DFT results

polar Pca2₁ HfO2 with cation-site fractions of 3.12% Sc and 3.12% V, stress-free, one quasi-random Hf30ScVO64 cell, uniform polarization reversal with oxygen crossing the cation planes, through Pbcm by LDA (remark: not checked against measurements) → ferroelectric switching barrier 152.2 meV per formula unit, energy of the switched state relative to the initial state, with the dopant sites unchanged -0.6 meV per formula unit, c-axis spontaneous polarization, half the polarization change on switching 69.9 μC cm⁻²
wurtzite Al0.75Sc0.25N with 8.33% Be on the cation sublattice and 8.33% O on the anion sublattice, stress-free, one quasi-random Al32Sc12Be4N44O4 cell, uniform polarization reversal through the layered hexagonal structure by LDA (remark: not checked against measurements) → ferroelectric switching barrier 75.3 meV per formula unit, energy of the switched state relative to the initial state, with the dopant sites unchanged 0.0 meV per formula unit, c-axis spontaneous polarization, half the polarization change on switching 113.4 μC cm⁻²